| compound | space group | system | method | mean atomic volume [A^3/atom] |
|---|---|---|---|---|
| K₂CdZnAs₂ | P6̄m2, #187 | - | DFT-LDA | 26.4 |
| Rh₆PbGe | P6̄m2, #187 | +2.4% equibiaxial strain in (0001) | DFT (PBE) | 15.7 |
| Ta6SnGe | Pm-3 | +0.5% biaxial strain in the (001) plane | PET-OMat-S (machine-learned potential) | 18.2 |
| SnGe₁₁ | P3m1, #156 | - | PET-MAD-S 1.6 (machine-learned potential) | 24.1 |
| FeSi-type RuSi | P213 | +3% biaxial strain in the (001) plane | DFT (PBEsol) | 13.3 |
| Ca₂ZnO₃ | Immm, #71 | - | MACE-MPA-0 (machine-learned potential) | 12.8 |
| CoGe₂ (cobalt digermanide) | Cmce, #64 | - | DFT (PBEsol) | 14.1 |
| TiWO₅ | Pm, #6 | - | DFT (r2SCAN) | 12.0 |
| SrSnBr₄ | P4/nmm, #129 | at a pressure of 1 GPa | r2SCAN+rVV10 | 29.8 |
| CuSbPBr | P3m1 | - | PBE+D3(BJ) | 21.5 |
| MgZn₂O₃ | P3m1, #156 | - | rigid-ion Morse (force field) | 11.8 |
| YSc₂GaN₄ | P4/mmm, #123 | +1.5% equibiaxial strain in (001) | PET-MAD-S 1.6 (machine-learned potential) | 12.2 |
| Cu2InScO4 | P2/m | - | MACE-MPA-0+D3(BJ) (machine-learned potential) | 13.4 |
| In2Ga2AsSb3 | Imm2 | at 0.5 GPa | DFT (r2SCAN) | 26.4 |
| TiVO₄ | P4̄2₁m, #113 | +3% [110] uniaxial strain | DFT (PBEsol) | 10.2 |
| Ca2LuTaO6 | P4/mmm | - | SevenNet-0 (machine-learned potential) | 14.0 |